1. BeP2 in No. 14: TASK calculated minimum direct band gap 1.485 eV